Compound & Symmetry & Theory & Result \\
\hline
KTlPu2Cl8 & P2/m & r²SCAN+rVV10 & net moment 0.83 μB/atom \\
Sr2PbNiO5 & Cmc21 & r²SCAN+U & electrons per atom (filled shells, O 2p) 5.1; band centre from the valence band top (filled shells, O 2p) -2.35 eV \\
D8m pentatungsten trisilicide & - & r²SCAN & permittivity at 633 nm (ε1) -2.0; permittivity at 633 nm (ε2) 23 \\
Ca2RhPd3Sn4 & P-4m2 & r²SCAN & width of hyperbolic range 0.00 eV; mean interband ε2 from 800 to 2500 nm 38 \\